First-principles data

Within PBE+D3(BJ), fluorite-type SiO2 in Fm-3m (remark: doubtful: it includes the strain energy of another functional's geometry) is found to have a total energy with respect to the P1 structure of 831.7 meV/atom.